Simulation summary

| Formula | System | Functional | Remark | Result |
|---|---|---|---|---|
| amorphous In-Ga-Zn-O (In:Ga:Zn = 3:1:1) | O atom (bonded to 2 In and 1 Ga at 1.87 to 2.13 Å), sample 7, generated by quenching, no defect introduced | DFT-r2SCAN | such values missed their lab check; a learned potential made the glass | NQCC C_Q for ¹⁷O 3.95 MHz; η$_Q$ 0.43 |
| F_O-doped Zn$_2$SnO$_4$ (P$_{4122}$) at 3.12% site fraction, 1.5×10²¹ F/cm³ | ordered neutral dopant array, site next to 3 zinc and 1 tin atoms, undoped r2SCAN cell, site symmetry 1, no spin-orbit coupling | HSE06 on r²SCAN geometries | not checked against measurements; another form is close in energy, and other methods may prefer it | Fermi energy measured from the bottom of the conduction band 1.413 eV |